HSE06 gives substitutional As adjacent to substitutional S in Si (charge 0, spin 1/2, about Cs symmetry, nucleus: S with 3 Si at 2.28 to 2.31 Å, part of the defect, 2.3 Å from the atom with the most spin) (remark: the cell is far too small for this state) a quadrupole coupling eQVzz/h of ³³S of 30.8 MHz, a field-gradient asymmetry η of 0.01, a net spin on the atom (in its Voronoi cell) of 0.027 electrons, a net s spin on the atom (in its PAW sphere) of 0.029 electrons, a net p spin on the atom (in its PAW sphere) of -0.010 electrons and a net d spin on the atom (in its PAW sphere) of 0.003 electrons. r2SCAN on HSE06 geometries predicts that a N atom occupying an O lattice site adjacent to a S atom occupying an O lattice site in ZnO (charge 0, spin 1/2, about Cs symmetry, nucleus: S with 4 Zn at 2.25 to 2.29 Å, part of the defect, 3.15 Å from the atom with the most spin) has a quadrupole coupling eQVzz/h of ³³S of -6.65 MHz and a net spin on the atom (in its Voronoi cell) of 0.113 electrons.